Computed values

crystal & space group & system & functional & remark & surface energy [J/m2] \\
\hline
BeB$_2$S$_4$ & Pc & (110) facet & r2SCAN meta-GGA & may be polar & 0.60 \\